r²SCAN+rVV10 predicts that V(110)/MgO(110) has an interfacial distance of 2.24 Å.

r²SCAN+rVV10 predicts that RuAl(110)/PtSi(210) has an interfacial distance of 1.74 Å.

r²SCAN+rVV10 predicts that TiAl(101)/ZrSi2(111) has an interfacial distance of 1.84 Å.

r²SCAN+rVV10 predicts that Al(111) on W-ended WC(0001) (tungsten carbide structure) has an interfacial distance of 2.25 Å.